Simulation summary

DD-PBE0 on HSE06 geometries gives a H–Sr defect pair (H(i)–Sr(Hf)) in baddeleyite-type HfO2 (charge 0, spin 1/2, about C1 symmetry, nucleus: Hf with 7 O at 2.03 to 2.28 Å, 3.91 Å from the atom with the most spin) (remark: this charge is never the stable one; the isotropic part lacks core polarization) an isotropic hyperfine coupling constant of ¹⁷⁷Hf of 8.38 MHz and a ¹⁷⁷Hf dipolar HFC A_dip (A∥ = A_iso + 2A_dip) of 3.45 MHz.